Computed values

TiVW2 (F-43m) by r2SCAN -> permittivity at 633 nm (ε1) 2.7, permittivity at 633 nm (ε2) 22
Al3CoTa2 (R-3m) by r2SCAN -> nearest neighbours (Co–Al) 2.46 Å, nearest neighbours (Ta–Al) 2.90 Å
Ga2CuIr2CoTi2 (P-4m2) by r2SCAN -> quadrupole coupling size (Co) 1.52 MHz, highest NQR line (Co) 0.325 MHz, field gradient Vzz (Cu) -0.34 ×10²¹ V/m², field gradient's asymmetry (Cu) 0.00, quadrupole coupling size (Cu) 1.79 MHz, highest NQR line (Cu) 0.896 MHz
Pa2MnZnO8 (C2) by r2SCAN -> mean spins with what they induce (Mn) 2.99 μB
Sr8Mg2In (Imm2) by r2SCAN -> mean Bader basin volume (Sr) 30.6 Å³, mean Bader basin volume (Mg) 83.7 Å³, mean Bader basin volume (In) 76.9 Å³
GaZnCa (C2/m) by r2SCAN -> mean Bader basin volume (Ca) 14.3 Å³, mean Bader basin volume (Zn) 22.4 Å³, mean Bader basin volume (Ga) 25.4 Å³
GdY3Ni4 (Pm) by r2SCAN -> net moment 0.93 μB per atom
La3CuSnS7 (P63) by r2SCAN -> hole mass (in the ab plane) 1.5 m_e, hole mass (along c) 6.4 m_e
Ni2Mg2H5 (P4/mmm) by r2SCAN -> plasma frequency 4.80 eV, rms Fermi velocity 7.27 ×10⁵ m/s, resistivity times mean free path 17.2 ×10⁻¹⁶ Ω m², lowest plasma frequency 3.18 eV, highest plasma frequency 5.43 eV, resistivity times mean free path along best axis 13.9 ×10⁻¹⁶ Ω m²
Dy2ReO5 (I4/m) by HSE06 (remark: 4f levels left out) -> calculated band gap 1.99 eV
BaCoSe2O6 (Pnma) by r2SCAN+U shifted to the HSE06 gap -> refractive index at 589 nm (along a) 1.92, refractive index at 589 nm (along b) 1.96, refractive index at 589 nm (along c) 1.87
Ru5NbTa6 (Immm) by r2SCAN -> states at the Fermi level per eV per atom of its element (Ta 5d) 0.67, states at the Fermi level per eV per atom of its element (Nb 4d) 0.25, states at the Fermi level per eV per atom of its element (Ru 4d) 0.66
Ba4Sb2SiSe11 (Cmc2_1) by r2SCAN with spin–orbit coupling -> valence spin splitting 0.00 meV, conduction spin splitting 0.00 meV
Ga4Pd2Sc3 (C2/m) by r2SCAN -> plasma frequency 3.13 eV, rms Fermi velocity 4.52 ×10⁵ m/s, resistivity times mean free path 24.1 ×10⁻¹⁶ Ω m², lowest plasma frequency 2.63 eV, highest plasma frequency 3.48 eV, resistivity times mean free path along best axis 19.6 ×10⁻¹⁶ Ω m²
Fe2KRbSe4 (C2) by r2SCAN+rVV10 -> energy above hull 2 meV/atom, cohesive energy 3.72 eV/atom, density 4.08 g/cm³
In3TiBr6 (P21/c) by r2SCAN+U+rVV10 -> net moment 0.10 μB per atom